Calculated properties

| formula | theory | D_calc [g/cm3] | energy relative to competing phases [meV per atom] |
|---|---|---|---|
| double perovskite Sr2NdTaO6 | r²SCAN | 6.70 | -7 |